Simulation summary

1. ordered AlP0.5As0.5 (R3m), ε_biax = +1.5% in the (0001) plane: GGA-PBEsol lattice strain Δd/d0 of the (0001) planes -0.804 %
2. ordered Sc0.75Al0.25N (Pm), uniaxially strained by +1% along [100]: GGA-PBE maximum first-shell Sc–neighbour separation r_max 2.377 Å, avg. transverse strain εT -0.279 %
3. HfPt6Si6 (P6/mmm): TPSS V/N 15.5 Å³/atom
4. LuYCo4 (F-43m), +1% uniaxial strain along [110]: GGA-PBE theoretical density 9.193 g/cc, average nearest-neighbor distance 2.646 Å, minimum first-shell distance around Y 2.933 Å, maximum first-shell Y–neighbour separation r_max 3.089 Å, avg. transverse strain εT -0.373 %